Within MACE-MPA-0 (machine-learned potential), Nb3Ag2 in I4/mmm is found to have an enthalpy of formation of 0.10 eV atom⁻¹.
Ga4Al3P7 in R3m was studied in LDA (remark: doubtful: it includes the strain energy of another functional's geometry), where its enthalpy of formation equals -0.51 eV atom⁻¹.
Ti4CN2 in I4/mmm was studied in PET-OMat-S (machine-learned potential), where its enthalpy of formation equals -1.36 eV atom⁻¹.
SrIr2O6 in P-31m was studied in rSCAN (remark: doubtful: it includes the strain energy of another functional's geometry), where its enthalpy of formation equals -1.41 eV atom⁻¹.
BaSnTe2 in R-3m was studied in GGA-PBEsol, where its enthalpy of formation equals -0.97 eV atom⁻¹.
Cd2SeTe in I-42d was studied in PET-OMAD-S (machine-learned potential), where its enthalpy of formation equals -0.46 eV atom⁻¹.
RbLiO in P4/nmm was studied in TPSS (remark: doubtful: it relaxed to a cell whose proportions differ from the given one's by over 8%), where its enthalpy of formation equals -1.39 eV atom⁻¹.
Within r²SCAN, half-Heusler ZnNiSb is found to have an enthalpy of formation of -0.24 eV atom⁻¹.
RaCaSe2 in R-3m was studied in HSE06, where its enthalpy of formation equals -2.11 eV atom⁻¹.
CaYIr4 in F-43m was studied in OFR2, where its enthalpy of formation equals -0.67 eV atom⁻¹.
Within GGA-PBEsol, MgCdPb2Sb4 in I-4 is found to have an enthalpy of formation of 0.07 eV atom⁻¹.
LaAgGa6 in P4/mmm was studied in HSE06, where its enthalpy of formation equals -0.38 eV atom⁻¹.
Within GGA-PBEsol, Ti2WZn in Fm-3m is found to have an enthalpy of formation of -0.09 eV atom⁻¹.
ZrSc7Bi4 in I-42m was studied in HSE06, where its enthalpy of formation equals -0.65 eV atom⁻¹.
BaOsAsO6 in P312 was studied in HSE06 (remark: not the ground state), where its enthalpy of formation equals -1.66 eV atom⁻¹.
LaCu3Si in P4mm was studied in r²SCAN, where its enthalpy of formation equals -0.35 eV atom⁻¹.